First-principles data

Q: What does HSE06 give for GdTlS2 (R-3m, rhombohedral)?
A: The computed largest Eg near the Fermi energy is 1.875 eV, the computed energy of the lowest unoccupied state relative to the highest occupied state is 1.875 eV and the highest spin moment of any atom is 7.014 Bohr magnetons.